Computed values

Q: What does PBE give for Li2 O3 Si1 in Cmc2₁, orthorhombic (-0.8% biaxial strain in the (100) plane)?
A: The mh* (harmonic average over directions) is 2.267 m0.